AlTi2 in Cmcm by HSE → formation energy per atom -0.33 eV/atom